Simulation summary

| compound | space group | case | method | remark | result |
|---|---|---|---|---|---|
| Cs2LiTlCl6 | Fm-3m, #225 | substitutional Pb on the Li site, 1 in every 4 substituted | DFT-LDA | doubtful: it includes the strain energy of another functional's geometry | substitution energy 2.26 eV |
| Cd4ZnS4Se | R3m, #160 | - | r2SCAN meta-GGA | - | cell volume per atom 24.8 Å³ per atom |
| HfSi3Ge3C7 | Cm, #8 | - | DFT (PBEsol) | - | cell volume per atom 11.7 Å³ per atom |
| ZnGeSbAs | I212121, #24 | - | HSE06 hybrid DFT | - | ΔH_mix relative to ZnGeAs2 (I-42d) and ZnGeSb2 (I-42d) 31.50 meV/atom |